Calculations on rhombohedral K4CrPtF12 (space group R-3m) (+0.5% biaxial strain in the (0001) plane) with HSEsol yield a total magnetic moment per atom of 0.1 μB/atom.